Computed values

According to r2SCAN, Ga4B2As3Sb3 (P3m1) (ε_biax = +1.5% in the (0001) plane, all other strains zero) has a mean nearest-neighbour (NN) spacing of 2.382 angstrom, a d_min(As–first shell) of 2.067 angstrom and a largest As–ligand distance in the first coordination shell of 2.446 angstrom.